DFT results

Formula & Symmetry & Method & Result \\
\hline
Ni$_2$TaTiSi$_4$ & P2/m, no. 10 & vdW-DF-cx & density of electronic states g(E) within roughly 0.2 eV on either side of the Fermi level 0.523 states/eV per atom \\
1T-TiSSe & P3m1, no. 156 & optB88-vdW & density of electronic states g(E) within roughly 0.2 eV on either side of the Fermi level 0.196 states/eV per atom; average Fermi velocity 3.310 10⁵ m/s; Voigt–Reuss–Hill shear modulus 24.97 GPa; aggregate Young's modulus Y (VRH) 61.67 GPa; second-order elastic constant C$_{11}$ 125.3 GPa; second-order elastic constant C$_{12}$ 29.33 GPa \\